First-principles data

With r²SCAN, we obtain for a substitutional Ni impurity at the Ti site in tausonite (strontium titanium trioxide) (remark: this charge state isn't settled) a net atomic charge of Ni from Bader analysis, defect charge state +2 of 1.55 e. Calculations on a substitutional Ni impurity at the Dy site in cubic dysprosium sesquioxide (space group Ia-3, #206) (8a site, CN = 6 (O), d_avg = 2.28 Å) with r²SCAN (remark: this charge state isn't settled) yield a net atomic charge of Ni from Bader analysis, defect charge state +3 of 1.53 e.